DFT results

LAK on r2SCAN geometries run on amorphous InGaZnO4 of low density (4.75 g/cm³), O atom (bonded to 1 In, 1 Ga and 1 Zn; to 1 In and 2 Ga without the defect; 3.78 Å from the defect) at interstitial H (charge -1; as a hydroxyl; nearest metals Zn at 2.3 Å, Ga at 2.3 Å, In at 2.6 Å, In at 2.8 Å and In at 2.8 Å) (remark: such values missed their lab check; a learned potential made the glass; it may ionize in a larger cell; metals trap two of the electrons, and in HSE06 such forms are almost never as stable as charge +1; includes a lasting rearrangement of the glass) finished: oxygen-17 quadrupolar coupling C_Q = 4.70 MHz